Calculated properties

## InTiVI6 (indium titanium vanadium iodide) [C2]
r2SCAN+U+rVV10 results
me* at 2° from the ab-plane normal: 3.5 m₀
me* (2° from [100]): 4.6 m₀
effective mass of electrons along the crystallographic b axis: 11 m₀

## KCaVBr6 (potassium calcium vanadium bromide) [C2/c]
r2SCAN+U+rVV10 results
me* (2° from [100]): 5.8 m₀
effective mass of electrons along the crystallographic b axis: 12 m₀

## Fr2AgBr5 (francium silver bromide) [I4mm]
r2SCAN+rVV10 results
me* (∥ ab): 2.9 m₀
electron m* (∥ c): 48 m₀

## CaVO2 [R-3m]
r2SCAN+U results
me* (∥ ab): 2.5 m₀
electron m* (∥ c): 1.8 m₀

## C8H13CuN5O7 [P-1]
r2SCAN+rVV10 results
electron m* (∥ c): 40 m₀

## Ag5Zn2F12 [C2/m]
r2SCAN results
effective mass of electrons along the crystallographic b axis: 1.2 m₀
me* (3° from [100]): 9.7 m₀

## Cs2K5O2Cl3 [I4/mmm]
r2SCAN+rVV10 results
me* (∥ ab): 0.44 m₀
electron m* (∥ c): 0.51 m₀

## Rb2Li3GaO4 (rubidium lithium gallium oxide) [Ibam]
r2SCAN results
electron m* (∥ c): 0.40 m₀
effective mass of electrons along the crystallographic b axis: 0.46 m₀
effective electron mass in the a direction: 0.47 m₀

## Y(SH)3 [P63/m]
r2SCAN results
me* (∥ ab): 0.65 m₀
electron m* (∥ c): 0.48 m₀

## Na2Sn(C2O4)2 [C2/c]
r2SCAN results
effective mass of electrons along the crystallographic b axis: 2.3 m₀
electron m* (∥ c): 4.8 m₀

## Rb2NbCl6 (rubidium niobium chloride) [I4/mmm]
r2SCAN+rVV10 results
me* (∥ ab): 2.5 m₀
electron m* (∥ c): 1.4 m₀

## Nd[B(OH)4](SO4)·2H2O [P21/m]
r2SCAN+rVV10 results
effective mass of electrons along the crystallographic b axis: 0.51 m₀
electron m* (∥ c): 0.55 m₀
electron effective mass perpendicular to the bc plane: 0.58 m₀

## Fe2IrCl8 (iron iridium chloride) [Cm]
r2SCAN+U+rVV10 results
effective mass of electrons along the crystallographic b axis: 14 m₀

## K2TiO2S [C2/c]
r2SCAN results
electron effective mass along a direction 2° from [001]: 1.1 m₀
effective mass of electrons along the crystallographic b axis: 1.9 m₀
CB effective mass me* at 2° from the a* direction: 5.3 m₀

## BaEu2Ti2O7 (barium europium titanium oxide) [I4/mmm]
r2SCAN results
me* (∥ ab): 1.8 m₀
electron m* (∥ c): 14 m₀

## BaMnCl5 [Cc]
r2SCAN+U+rVV10 results
effective mass of electrons along the crystallographic b axis: 1.6 m₀

## Rb2GeW3O12 [C2]
r2SCAN results
me* at 20° from the ab-plane normal: 2.4 m₀
effective mass of electrons along the crystallographic b axis: 3.3 m₀

## chromium orthovanadate [Imma]
r2SCAN+U results
effective mass of electrons along the crystallographic b axis: 1.2 m₀
electron m* (∥ c): 1.3 m₀
effective electron mass in the a direction: 25 m₀

## Ba6N3I2Cl [P-3m1]
r2SCAN+rVV10 results
me* (∥ ab): 0.54 m₀
electron m* (∥ c): 1.2 m₀

## CaFe2AmO6 [P21]
r2SCAN+U results
me* at 22° from the ab-plane normal: 48 m₀

## IrAsS [Pca21]
r2SCAN results
electron m* (∥ c): 0.65 m₀
effective mass of electrons along the crystallographic b axis: 0.66 m₀
effective electron mass in the a direction: 0.72 m₀

## BaCoTe2O8 [C2/m]
r2SCAN+U results
effective mass of electrons along the crystallographic b axis: 0.50 m₀
me* at 14° from the ab-plane normal: 0.57 m₀
me* (14° from [100]): 0.58 m₀

## Ba2CdZnO2Te2 [P3m1]
r2SCAN+rVV10 results
me* (∥ ab): 0.18 m₀
electron m* (∥ c): 0.41 m₀

## Mg14FeCrO16 [Pmmm]
r2SCAN+U results
effective electron mass in the a direction: 1.2 m₀
effective mass of electrons along the crystallographic b axis: 39 m₀
electron m* (∥ c): 39 m₀